Simulation summary

1. O diffusion along the Σ13 (320)[001] symmetric tilt grain boundary in fcc Cu: DFT-PBEsol (remark: the same calculation in r2SCAN missed its lab check) activation energy for diffusion along [001] (including any defect formation energy) 0.55 eV, activation energy for diffusion along [2-30] (including any defect formation energy) 1.46 eV, activation energy difference relative to bulk diffusion, along the easiest direction -0.02 eV, Q_gb,min − Q_bulk + E_seg -1.18 eV